Zr3MoRh2 in P4/mmm / r²SCAN / mean Bader basin volume V_Bader of Zr 14.0 Å^3 / mean Bader basin volume V_Bader of Mo 21.7 Å^3 / mean Bader basin volume V_Bader of Rh 22.0 Å^3
Cs2Ga2O7B2 in P2_1/c, No. 14 / r²SCAN / mean Bader basin volume V_Bader of Cs 35.1 Å^3 / mean Bader basin volume V_Bader of Ga 8.8 Å^3 / mean Bader basin volume V_Bader of B 1.6 Å^3 / mean Bader basin volume V_Bader of O 17.0 Å^3